orthorhombic ZrPd$_5$Au$_6$ (Immm, no. 71) was studied in r2SCAN, where its average QTAIM charge of Zr equals 1.92 e, its average QTAIM charge of Pd equals -0.06 e and its average QTAIM charge of Au equals -0.27 e.
hexagonal CuZn$_3$ (P6$_3$/mmc, no. 194) was studied in r2SCAN, where its optical dielectric constant (real part, 633 nm) equals 6.2 and its imaginary permittivity ε″ at 633 nm equals 12.
cubic Y$_2$NiIr (Fm$\bar{3}$m, no. 225) was studied in r2SCAN, where its optical dielectric constant (real part, 633 nm) equals -3.1 and its imaginary permittivity ε″ at 633 nm equals 10.
Within r²SCAN + spin-orbit coupling, trigonal LaAgMo$_2$O$_8$ (P$\bar{3}$m1, no. 164) is found to have a SOC-induced valence-band spin splitting of 0.00 meV, a valence-band spin-splitting strength α$_v$ of 0.00 eV Å, a spin-splitting energy ΔE (CB) of 0.00 meV and a conduction band spin splitting parameter α$_c$ of 0.00 eV Å.
monoclinic Mg$_4$NF$_5$ (C2/m, no. 12) was studied in r2SCAN, where its mean Bader atomic volume of magnesium equals 4.7 Å3, its mean Bader atomic volume of nitrogen equals 17.2 Å3 and its mean Bader atomic volume of fluorine equals 15.2 Å3.
rhombohedral LaAgAu$_4$Ga$_2$ (R$\bar{3}$m, no. 166) was studied in r2SCAN, where its shear modulus equals 23.7 GPa, its elastic modulus (E) equals 65.6 GPa, its Poisson ratio equals 0.39, its volumetric mass density equals 12.1 g cm⁻³, its K equals 92.3 GPa and its Ranganathan–Ostoja-Starzewski anisotropy index equals 2.8.
trigonal Mg$_2$Ga$_7$ (P$\bar{3}$1m, no. 162) was studied in r2SCAN, where its worst-axis resistivity scaling figure of merit ρ$_0$ × λ equals 15.1 ×10⁻¹⁶ Ω m².
trigonal Ag$_7$Al$_2$ (P$\bar{3}$m1, no. 164) was studied in r2SCAN, where its optical dielectric constant (real part, 633 nm) equals -14 and its imaginary permittivity ε″ at 633 nm equals 1.7.